monoclinic Na3Dy2SbTe6 (C2/m, #12) / r2SCAN+rVV10 / energy separation between the two highest valence bands 0.15 eV
LiRhO2 (Fd-3m) / r2SCAN meta-GGA / energy separation between the two highest valence bands 0.00 eV
trigonal Hg3SiS2F6 (P-3m1, #164) / r2SCAN+rVV10 / energy separation between the two highest valence bands 0.00 eV
triclinic Ba4Pd3O9 (barium palladium oxide) (P1, #1) / r2SCAN meta-GGA / energy separation between the two highest valence bands 0.00 eV
orthorhombic SrSnS3 (strontium tin sulfide) (Pnma, #62) / r2SCAN meta-GGA / energy separation between the two highest valence bands 0.00 eV
triclinic C7H12Cl2O (P-1, #2) / r2SCAN+rVV10 / energy separation between the two highest valence bands 0.01 eV
monoclinic LiAgInF5 (lithium silver indium fluoride) (C2/c, #15) / r2SCAN meta-GGA / energy separation between the two highest valence bands 0.00 eV
SrSi(PO4)2 (C2/m) / r2SCAN meta-GGA / energy separation between the two highest valence bands 0.16 eV